{"formula": "Mo adatom on a freestanding 2H-WSe2 monolayer", "xc": "dielectric-dependent range-separated hybrid r2SCAN", "ground-state charge for electron chemical potential at midgap [e]": 0.00, "highest accessible stable charge state q [e]": 1, "minimum stable defect charge q_min [e]": 0.00}
{"formula": "mono-Br-terminated Si(100)-(2×1) (one Br bonded to each dimer atom)", "case": "etch step (*Si)2SiBr2 + Br(g) → (*Si)SiBr3 + *Si• (Br• breaking the Si-Si back bond; once the site has reacted with 1 Br2), simulation cell with a 1.18 nm² cross-section parallel to the surface", "xc": "r2SCAN+rVV10", "remark": "includes the strain of a crowded layer; one ligand starts as a bridge to another atom; other bonds change too; without the halogen atom's spin-orbit coupling", "ZPE correction to the reaction energy (separated reactants → product) [eV]": 0.00}